DFT results

At the r2SCAN level, Ca7Zr4TiO16 [Cm] (remark: the magnetic order is undecided) shows a highest magnetic moment on any atom of 1.28 μ_B, a net magnetization of 0.06 T and a FM stabilisation energy against the most favourable competing order of -2 meV per magnetic atom. According to r2SCAN, Sc10Ga3Te3 [No. 189] has a magnetic moment of 0.00 μB per atom. According to r²SCAN+rVV10, KCuSe4 [No. 19] has a shear modulus of elasticity of 14 GPa and an elastic modulus of 34 GPa. At the r2SCAN level, K2Sb4O11 [No. 12] shows a heat of formation of -1.67 eV atom⁻¹.